Computed values

When a surface Hf atom (bonded to 4 F and 4 O; 2.2 Å below the adsorbate-free surface's top heavy atom) beside intact adsorbed SiH3(NiPr2) on monoclinic HfO<sub>2</sub> (-111) surface after fluorination (18.3 × 10¹⁴ F atoms/cm²) (surface coverage 0.76 nm⁻²) is calculated with PBEsol ΔSCF on r2SCAN+rVV10 geometries (remark: its lab check passed, but had no case like this; the surface is metastable, as it has a lower form; a bond of the surface opens; less sure, as electrons probably drifted into a level that the hole pulls down; less sure for a transition metal in a compound), the core-level Hf 4f7/2 binding-energy shift (relative to the substrate's own line) is 1.05 eV.